rhombohedral Zr3N2Se2Br2 (R-3m) | r²SCAN+rVV10 | ΔEf: -1.81 eV/atom